Simulation summary

compound & symmetry & theory & remark & result \\
\hline
SrZrTaIr$_2$ & I$\bar{4}$m2, no. 119 & r2SCAN & - & resistivity times mean free path along worst axis 22.9 ×10⁻¹⁶ Ω m² \\
La$_3$GeBi & Cmcm, no. 63 & r²SCAN+rVV10 & - & states at Fermi level with spin-orbit coupling 0.66 per eV per atom \\
YIrO4 & P21/c & r2SCAN & - & gap slope with pressure -12.7 meV/GPa; computed gap slope with log volume 2.15 eV; computed least direct gap slope with log volume 3.30 eV; log moment slope with log volume 0.60; hydrostatic bulk modulus 169 GPa \\
TiPd$_5$In$_4$ & P4/mmm, no. 123 & r2SCAN & - & states at the Fermi level per eV per atom of its element (Ti 3d) 1.13; states at the Fermi level per eV per atom of its element (Pd 4d) 0.20; states at the Fermi level per eV per atom of its element (In 5s) 0.072; states at the Fermi level per eV per atom of its element (In 5p) 0.32 \\
Y$_2$Ni$_3$P & Fmmm, no. 69 & r2SCAN & - & formation energy -0.76 eV/atom \\
SrAg2SnF8 & P2/m & r2SCAN & - & field gradient Vzz (Sn) 11.9 ×10²¹ V/m²; field gradient's asymmetry (Sn) 0.17 \\
SnW2O8 & P2/c & r2SCAN & - & electrons per atom (filled shells, Sn 5s) 0.6; band centre from the valence band top (filled shells, Sn 5s) -6.84 eV; electrons per atom (filled shells, Sn 5p) 0.8; band centre from the valence band top (filled shells, Sn 5p) -4.44 eV; electrons per atom (filled shells, W 5d) 3.1; band centre from the valence band top (filled shells, W 5d) -3.87 eV \\
Fe$_6$IrPt & P4/mmm, no. 123 & r2SCAN & - & unscreened plasma energy of free electrons 5.58 eV; plasmonic quality −ε1/ε2 at 633 nm 0.21; sunlight absorbed by an opaque piece 37 %; daylight through a 10 nm film 24 %; width of hyperbolic range 0.00 eV; mean interband ε2 from 800 to 2500 nm 37 \\
Y$_2$CuZn & P4/mmm, no. 123 & r2SCAN & - & wavelength (dip in reflectance) 420 nm; reflectance (dip in reflectance) 38 % \\
Sr$_5$V$_3$O$_{13}$ & P6$_3$/m, no. 176 & r2SCAN & - & electrons per atom (filled shells, V 3d) 3.0; band centre from the valence band top (filled shells, V 3d) -2.64 eV; electrons per atom (filled shells, O 2p) 5.0; band centre from the valence band top (filled shells, O 2p) -1.50 eV \\
Fe$_2$Si$_3$ & P$\bar{3}$m1, no. 164 & r2SCAN & - & permittivity at 633 nm (ε1) 1.3; permittivity at 633 nm (ε2) 11 \\
Sr$_2$AgZn$_4$Al$_3$ & P$\bar{4}$m2, no. 115 & r2SCAN & - & unscreened plasma energy of free electrons 5.18 eV; least unscreened plasma energy over polarisations 4.61 eV; lowest plasmon 11.63 eV; plasmonic quality −ε1/ε2 at 633 nm 0.53; sunlight absorbed by an opaque piece 33 %; daylight through a 10 nm film 27 % \\
GdPtSbO$_6$ & P312, no. 149 & r2SCAN & - & hole mass (in the ab plane) 3.4 m_e; hole mass (along c) 2.3 m_e \\
ZnMnF5 & C2/c & r²SCAN+U & elastically unstable & density 4.04 g/cm³ \\
ScHfZrIn & P4/nmm, no. 129 & r2SCAN & - & states at the Fermi level per eV per atom of its element (Sc 3d) 1.07; states at the Fermi level per eV per atom of its element (Hf 5d) 0.87; states at the Fermi level per eV per atom of its element (Zr 4d) 0.89; states at the Fermi level per eV per atom of its element (In 5s) 0.028; states at the Fermi level per eV per atom of its element (In 5p) 0.31 \\
C3H2O4 & P41212 & HSE06 & - & computed least direct gap 5.43 eV; computed band gap with spin-orbit coupling 5.43 eV \\